Simulation summary

Formula	Space group	Case	Method	Calculated band gap Eg [eV]
monoclinic AgCdInSe3	Cm	Cm configuration, 57% heteroatomic pairs	TM	0.00